Calculated properties

Ba1 P2 S6 (C2/c, #15); r2SCAN+rVV10 (remark: elastically unstable); density 2.80 g/cm³
Cl1 Hg3 O4 P1 (P2₁3, #198); r2SCAN; density 8.36 g/cm³